Calculated properties

chlorine diffusion along the (11-22)[1-100] symmetric tilt grain boundary in hexagonal close-packed ruthenium was studied in PBEsol (remark: the same calculation in r2SCAN missed its lab check), where its solute segregation energy from the preferred site in bulk ruthenium (negative for binding) equals -0.88 eV.